YTa3O9 (space group P21/m) was studied in r2SCAN, where its ΔHf equals -3.31 eV/atom.

Within r2SCAN, Sc5ZrCo4 (space group P4/mmm) is found to have a ΔHf of -0.27 eV/atom.

Within r2SCAN, Y2Ni5Cu5 (space group Pmmm) is found to have a ΔHf of -0.25 eV/atom.

K2HgSnTe4 (space group I-42m) was studied in HSEsol, where its ΔHf equals -0.67 eV/atom.

Within r2SCAN, HoPt3 (space group Pm-3m) is found to have a ΔHf of -1.14 eV/atom.

Within r²SCAN0, LuMoO4 (space group P2/c) is found to have a ΔHf of -2.91 eV/atom.

enargite-type Cu3PS4 was studied in r2SCAN, where its ΔHf equals -0.38 eV/atom.

α-PbO2-type GeO2 (space group Pbcn) was studied in r²SCAN+rVV10, where its ΔHf equals -1.87 eV/atom. When GeO2 (phase not stated) is measured, the formation enthalpy is -580 kJ/mol, or -2.004 eV/atom (298 K).

CaFe2O4-type MgAl2O4 was studied in r²SCAN0, where its ΔHf equals -3.23 eV/atom. In the lab, MgAl2O4 (spinel, Fd-3m) shows a formation enthalpy of -2299.3 kJ/mol (298 K).

ZnAlSbTe (space group Pmm2) was studied in r2SCAN, where its ΔHf equals -0.38 eV/atom.

CaPb2O3 (space group Pnma) was studied in r2SCAN, where its ΔHf equals -1.84 eV/atom.

Ca3N2 (space group P-3m1) was studied in r2SCAN, where its ΔHf equals -0.87 eV/atom. When Ca3N2 (hexagonal) is measured, the formation enthalpy is -432 kJ/mol.

AgAu4In (space group C2/m) was studied in r2SCAN, where its ΔHf equals -0.12 eV/atom.

Sr2Cu(SeO3)3 (space group P-1) was studied in r²SCAN+U, where its ΔHf equals -1.73 eV/atom.

Within r2SCAN, ScInS3 (space group Fddd) is found to have a ΔHf of -1.42 eV/atom.

Ca4PtO6 (space group R-3c) was studied in r2SCAN, where its ΔHf equals -2.58 eV/atom.

Ba3Ti2O7 (space group Fmm2) was studied in r2SCAN, where its ΔHf equals -3.33 eV/atom.

Na6ZnSn2 (space group C2/m) was studied in r2SCAN, where its ΔHf equals -0.23 eV/atom.

Within r²SCAN+U, Mg5VO6 (space group C2/m) is found to have a ΔHf of -2.88 eV/atom.

AgCuGeSe3 (space group Cc) was studied in HSE06, where its ΔHf equals -0.31 eV/atom.

Na3Cu2FeO6 (space group C2/m) was studied in r²SCAN+U, where its ΔHf equals -1.30 eV/atom.

Within r2SCAN, Nd2Co2In (space group P4/mbm) is found to have a ΔHf of -0.17 eV/atom.

Mg6Cu16Si7 (space group Fm-3m) was studied in PBEsol, where its ΔHf equals -0.22 eV/atom.

Within r2SCAN, RaTi2O5 (space group C2) is found to have a ΔHf of -3.33 eV/atom.